Simulation summary

crystal & method & remark & terrace hopping rate per path at 25 °C [s⁻¹] & terrace hopping rate per path at 100 °C [s⁻¹] & terrace hopping rate per path at 250 °C [s⁻¹] & terrace hopping rate per path at 400 °C [s⁻¹] \\
\hline
single Al adatom at a close-packed step on the Ir(100) surface & transition-state theory on PBEsol with r2SCAN+rVV10's prefactor & the same calculation in r2SCAN+rVV10 missed its lab check on barriers & 9.2e-07 & 0.0059 & 130 & 33000 \\